Within PBEsol, Cu₅Ag (space group P4/mmm) ([110] axis strained uniaxially by -0.75%) is found to have a near-Fermi-level density of states (DOS, window half-width ≈ 0.2 eV) of 0.297 states/eV per atom.

L12 Co₃Cr (space group Pm-3m) was studied in HSE06 (remark: doubtful: it includes the strain energy of another functional's geometry), where its formation energy from the elements equals 0.20 eV per atom.